We ran DFT-r2SCAN on wurtzite Zn0.67Mg0.33O doped with 16.7% Ca on the cation sites (unstressed, one Zn24Mg16Ca8O48 SQS, uniform polarity inversion across the flat-layer hexagonal state) (remark: not checked against measurements) and found that its ΔE between final and initial polarization states, E_final − E_initial, with dopants kept on their original sites is -3.7 meV per formula unit and its spontaneous polarization Ps (half the switched charge along c) is 71.1 μC/cm2.
We ran r2SCAN ΔSCF on r2SCAN+rVV10 geometries on a C atom (bonded to 3 H and C; one of 3 alike) of intact adsorbed AlEt3 on bare MgO (100) substrate (coverage 0.71 × 10¹⁴ cm⁻²) (remark: its lab check passed, but had no case like this) and found that its C 1s core-level binding energy (CLBE, from the surface's pre-adsorption vacuum level, aligned to one measured peak) is 288.94 eV.